DFT results

DFT-r2SCAN run on zincblende carborundum, Al-H pair (Al(Si)–H(i)), 3C polytype, charge 0, Cs symmetry, atom: the defect's Al, with 1 H and 4 C as neighbours finished: Einstein frequency along the stiffest axis (all other atoms fixed) = 510 cm-1, single-atom vibrational frequency along the axis of intermediate stiffness with all other atoms frozen = 496 cm-1, Einstein wavenumber along the softest principal axis (all other atoms fixed) = 337 cm-1
PBEsol at r²SCAN's lattice run on alpha-aluminum(III) oxide, Cl dopant on an O site (ClO), charge +1, C2 symmetry, atom: the defect's Cl, with 4 Al and 2 O as neighbours finished: Einstein frequency along the stiffest axis (all other atoms fixed) = 477 cm-1
DFT-r2SCAN run on zincblende boron nitride, C-vacancy pair (CN–VB), charge -2, C3v symmetry, atom: the defect's C, with 3 B as neighbours finished: Einstein frequency along the stiffest axis (all other atoms fixed) = 979 cm-1, single-atom vibrational frequency along the axis of intermediate stiffness with all other atoms frozen = 970 cm-1, Einstein wavenumber along the softest principal axis (all other atoms fixed) = 585 cm-1
PBEsol at r²SCAN's lattice run on 2H-aluminium nitride, O-Zr pair (ON–ZrAl), charge -1, Cs symmetry, atom: the defect's O, with 3 Al and 1 Zr as neighbours finished: Einstein frequency along the stiffest axis (all other atoms fixed) = 696 cm-1
HSE06 at r²SCAN's lattice run on m-hafnium(IV) oxide, S dopant on an O site (SO), charge -1, at a 3-fold site of O, C1 symmetry, atom: the defect's S, with 3 Hf and 5 O as neighbours finished: Einstein frequency along the stiffest axis (all other atoms fixed) = 516 cm-1
DFT-r2SCAN run on beta-Ga2O3 [C2/m], Be on Ga's site next to interstitial Li, charge 0, at a 4-fold site of Ga, Cs symmetry, atom: the defect's Be, with 3 O and 1 Li as neighbours finished: Einstein frequency along the stiffest axis (all other atoms fixed) = 861 cm-1, single-atom vibrational frequency along the axis of intermediate stiffness with all other atoms frozen = 774 cm-1, Einstein wavenumber along the softest principal axis (all other atoms fixed) = 421 cm-1